Computed values

When the bimolecular gas-phase exchange Zr(CH3)Cl3 + Al(CH3)3 → Zr(CH3)2Cl2 + Al(CH3)2Cl is calculated with ωB97X-D3(BJ), the reacting Zr-Cl bond length in reactant 1 is 2.33 Å, the first-reactant Mayer bond order for the Zr–Cl bond that undergoes reaction is 1.08, the Hirshfeld charge of Zr in the first reactant is 0.66 e, the d(Al–C) of the reacting bond in the second reactant is 1.96 Å, the second-reactant Mayer bond order for the Al–C bond that undergoes reaction is 1.05 and the Hirshfeld charge of the aluminum atom in the second reactant is 0.59 e.